Calculated properties

According to PBEsol on r²SCAN+rVV10 geometries, Mg substituting for Hf at the 180° domain wall on (010) in ferroelectric orthorhombic (Pca2_1) HfO₂ (with the tetragonal pattern reversed and the polar layers in register, which is locally Pbca, charge -2, defect at (0, 0, 0) of the non-polar parent's cell, one defect per 53 Å² of wall, wall moving with oxygen crossing the cation plane) (remark: not checked against measurements; uncorrected for its images' field, which can attract the wall) has an activation energy of the single wall step that crosses the defect, taken in the easier direction of 0.929 eV, an energy barrier for the domain wall to step through the defect in the harder direction of 0.983 eV, an overall activation energy for the domain wall to cross the defect, easier direction of 0.950 eV and a largest overall uphill energy for the domain wall to get past the defect, harder of the two directions of 0.983 eV.
According to r²SCAN+rVV10//rev-vdW-DF2, Ir(C2H4)2Cp adsorbed on Ir(111) (remark: the same calculation in rev-vdW-DF2 missed its lab check) has a formation energy (against Ir(C2H4)2Cp(g)) of -1.40 eV and a formation energy E_f with respect to solid iridium and gaseous CH₄ and H₂ of 10.54 eV.
At the a mean-field microkinetic model on r²SCAN+rVV10//rev-vdW-DF2 (worse than guessing on published processes) level, thermal ALD of Mo on Mo(110) from Mo(N(CH3)2)4, then H2O (doses: 10 Pa for 2 s then 100 Pa for 10 s, with 5 s purges) (remark: this model missed its lab check; the model has no sink for the precursor's carbon, so any that stays limits growth; saturation is unsure, as dense layers rebuild the surface; no growth of Mo, with solid MoO2 favoured; that may be false, as this functional puts deposition too far uphill) shows a net Mo deposition per ALD cycle at 400 °C of 0.00 atoms/nm².
At the optB86b-vdW on r²SCAN geometries level, sodium diffusion via vacancies in TiN (No. 225) (on Ti's site, paired with a vacancy of Ti) (remark: not checked against measurements; activation energies built on it missed their lab check) shows a 3D migration barrier of 3.80 eV and a peak energy of the highest impurity–vacancy exchange step, measured from the most strongly bound impurity–vacancy pair of 2.54 eV.
At the LAK on r²SCAN geometries level, an In atom (neighbours O at 2.09, 2.13, 2.30 and 2.34 Å; H at 1.74 Å; nearest metal Ga at 3.07 Å; 1.74 Å from the defect) at interstitial H (charge -1; as H on metal; nearest metals In at 1.7 Å, Ga at 2.9 Å, In at 3.0 Å, In at 3.4 Å and In at 3.4 Å) in amorphous mixed oxide of indium, gallium and zinc in the atomic proportions 3:1:2 (remark: such values missed their lab check, which had only other elements; a learned potential made the glass; usually not the lowest form at this charge; the sign means little, as η is near 1) shows a C_Q(¹¹⁵In) of 409 MHz and an EFG asymmetry parameter η of 0.93.
At the r²SCAN+rVV10 level, Ta adatom on free-standing single-layer hexagonal BN with a four-atom vacancy (one N plus its three nearest neighbours) and 6 O-substituted rim atoms (at the transition state for passing through) shows a d⊥ from the sheet mid-plane of 0.08 Å, a net atomic charge of Ta from Bader analysis of 0.44 e, a Hirshfeld moment on Ta of 2.66 μ_B, a total spin moment M_tot of 3 μ_B, a nearest-neighbor Ta–O distance of 2.20 Å and a deformation energy of the sheet of 0.19 eV.
At the HSE level, MoB (No. 141) (r2SCAN structure) shows a product of bulk resistivity and electron mean free path for current along a, with constant mean free path of 9.32 ×10⁻¹⁶ Ω m², a ρλ along the c axis at constant λ of 14.2 ×10⁻¹⁶ Ω m² and a resistivity-mean free path product ρλ in the constant-λ approximation (from the orientationally averaged conductivity) of 10.5 ×10⁻¹⁶ Ω m².
At the detailed balance with unit sticking on RPBE//rev-vdW-DF2 level, AlH(CH₃)₂ on Al/Ni-terminated NiAl(110) (remark: the same calculation in rev-vdW-DF2 missed its lab check on binding energies) shows a base-10 logarithm of the desorption rate constant in s⁻¹ at 200 °C of 6.4, a base-10 logarithm of the desorption rate constant in s⁻¹ at 300 °C of 8.2 and a base-10 logarithm of the desorption rate constant in s⁻¹ at 400 °C of 9.4.
At the r²SCAN level, an O atom (bonded to 2 Ga and 1 Zn; 3.68 Å from the defect) at an O vacancy holding two H (charge +2; as one H on metal and a hydroxyl; the missing O was bonded to 2 In and 1 Ga; nearest metals Ga at 1.7 Å, In at 2.0 Å, In at 2.4 Å, Ga at 3.3 Å and Zn at 3.8 Å) in low-density non-crystalline InGaZnO₄ (mass density 4.75 g/cm³) (remark: not checked against measurements; a learned potential made the glass; without the cell's charged background, about 0.2 eV higher per unit of positive charge; with the core hole its sign may differ) shows an initial-state oxygen 1s core-electron binding energy minus its mean value in the film without defects of 0.36 eV and an O 1s BE shift (initial state only, same atom, defective minus pristine) of 0.20 eV.
At the RPBE level, aluminum at a Σ5 (001) twist grain boundary in face-centered cubic rhodium (1.38 solute atoms per nm²) (remark: the same calculation in r2SCAN missed its lab check) shows a minimum segregation energy over all sites, relative to the most stable bulk Rh site (negative if bound) of -0.14 eV.
According to r²SCAN+rVV10, the reaction B2H6(g) → BH3* + BH3(g) (dissociative adsorption; one BH3 stays on the Ge rest atom) at an adatom and the nearest rest atom (bare Ge and bare Ge) on 2×2 adatom structure of clean Ge(111) (1.66 nm² cell) (remark: the saddle covers only part of the step) has a transition-state interatomic distance of the B–Ge bond made in the reaction of 2.43 Å, a d(B–B) at the TS (bond cleaved) of 1.89 Å, a TS bond length of the shorter of the two B–H bonds that are cleaved of 1.31 Å, a transition-state interatomic distance of the B–H bond broken in the reaction, larger of two values of 1.69 Å and a νi(TS), lower bound of 316 cm^-1.
At the ωB97M-V//r²SCAN+rVV10 level, aniline adsorbed on hydroxylated bixbyite In2O3(111), with 3.4 bridging OH per nm² (coverage 0.56 per nm², intact) (remark: not checked against measurements; a bond of the surface opens) shows an electronic adsorption energy ΔE_ads, exothermic negative of -1.70 eV.